Computed values

According to rev-vdW-DF2, Si2H6 adsorbed on W(110) (remark: an adsorbate has partly split) has a ΔE_ZPE upon adsorption of -0.06 eV, a q_ads (Bader) of -1.01 e, a Δφ on adsorption at 1.14 nm² per adsorbate of -0.34 eV and an upper end of the adsorbate's harmonic vibrational spectrum of 2151 cm-1.
According to HSE06 on r²SCAN geometries, an In atom (bonded to 5 O at 2.09 to 2.18 Å) in amorphous In-Ga-Zn oxide (In:Ga:Zn = 5:1:6) (defect-free, quenched sample 1) (remark: such values missed their lab check, which had only other elements; a learned potential made the glass) has a C_Q(¹¹⁵In) of 125 MHz.
At the rev-vdW-DF2 level, scission of Pt(CH3)2* into Pt(CH2)(CH3)* and H* on the (011) face of PtSi terminated by Si (axes b < a < c) (remark: this method puts whole depositions too far uphill; a pose with a barely broken bond is lower) shows a ΔEr (each adsorbed species calculated separately) of 0.02 eV.
At the ωB97M-V//r²SCAN+rVV10 level, SiMe3Cl adsorbed on bare α-quartz SiO2(0001), closed by siloxane bridges (coverage 0.70 per nm², intact) (remark: not checked against measurements) shows an adsorption energy, defined as E(adsorbate/surface) − E(surface) − E(free adsorbate) of -0.38 eV.